Computed values

1. Hf2 Si8 Ti1 Zr1 [Pm], neutral antisite Zr on the Hf sublattice (site 2 of 2), 24 atoms/cell: PBE near-Fermi-level density of states (DOS, window half-width ≈ 0.4 eV) 0.250 states/eV per atom
2. Al3 Cu4 Ru3 [Pm], Pd dopant on a Cu site (next to 2 Al, 5 Cu and 5 Ru), dopant: Pd, 25%: PBEsol near-Fermi-level density of states (DOS, window half-width ≈ 0.4 eV) 0.635 states/eV per atom
3. Co2 In9 K1 [P6/mmm]: r2SCAN+rVV10 near-Fermi-level density of states (DOS, window half-width ≈ 0.4 eV) 0.281 states/eV per atom
4. Ti2CSi [Pmm2], neutral Si vacancy, under +0.8% of biaxial strain in the (001) plane (on the ordered crystal's own axes), 32-atom cell: LDA near-Fermi-level density of states (DOS, window half-width ≈ 0.4 eV) 0.713 states/eV per atom
5. Fe1 Pd1 [R-3m]: PBE near-Fermi-level density of states (DOS, window half-width ≈ 0.4 eV) 0.970 states/eV per atom, spin polarization near EF -68.05 %, max. atomic spin moment ms 2.932 μB; vs lab value: Fe1 Pd1 (CuAuI type, P4/mmm): ordered moment = 2.85 μB (for Fe)
6. Nb3RuN4 [P3m1], Sn substituting for Nb (site 1 of 3), under -0.75% of biaxial strain in the (0001) plane, 16.7% Sn: r2SCAN near-Fermi-level density of states (DOS, window half-width ≈ 0.4 eV) 0.430 states/eV per atom
7. C15 CaAl2 [Fd-3m], neutral Ca vacancy, 24-atom cell: rSCAN near-Fermi-level density of states (DOS, window half-width ≈ 0.4 eV) 0.508 states/eV per atom
8. GeSi9C2 [Pm], neutral Si-on-C antisite (site 1 of 2), 24-atom cell: PBE near-Fermi-level density of states (DOS, window half-width ≈ 0.4 eV) 0.092 states/eV per atom
9. Ga4P3N [P-43m], neutral Cu interstitial, 32-atom cell: revPBE near-Fermi-level density of states (DOS, window half-width ≈ 0.4 eV) 0.077 states/eV per atom
10. Hg4 Pt1 [Im-3m], Mg dopant on a Hg site, dopant: Mg, 25%: PBEsol near-Fermi-level density of states (DOS, window half-width ≈ 0.4 eV) 0.209 states/eV per atom
11. Ca2 H4 Ni1 [Cmmm], Cd dopant on a Ca site, 1 of 8 replaced: r2SCAN near-Fermi-level density of states (DOS, window half-width ≈ 0.4 eV) 0.264 states/eV per atom
12. C2 N2 Ti1 W3 [P3m1], P dopant on a C site (next to 6 W), 1 of 8 replaced: PBE near-Fermi-level density of states (DOS, window half-width ≈ 0.4 eV) 0.353 states/eV per atom
13. Si1 Ti1 [Cmmm], Nb dopant on a Ti site, dopant: Nb, 6.25%: PW91 near-Fermi-level density of states (DOS, window half-width ≈ 0.4 eV) 0.586 states/eV per atom
14. Nb1 O8 Ti3 [Cmmm], neutral vacant O site (site 2 of 3), 24 atoms/cell: r2SCAN+rVV10 near-Fermi-level density of states (DOS, window half-width ≈ 0.4 eV) 0.483 states/eV per atom
15. C1 Ge1 Sn2 [P-4m2]: PBE+D3(BJ) near-Fermi-level density of states (DOS, window half-width ≈ 0.4 eV) 0.211 states/eV per atom
16. Mo1 N2 Nb1 [P-3m1]: LAK near-Fermi-level density of states (DOS, window half-width ≈ 0.4 eV) 0.421 states/eV per atom